Ga at the bcc Mo Σ5 (210)[001] symmetric tilt GB, solute coverage of one atom per 0.89 nm²
functional: r2SCAN
remark: this method missed its lab check
min E_seg vs. substitutional solute in bulk Mo (E_seg < 0: segregation favored): -0.69 eV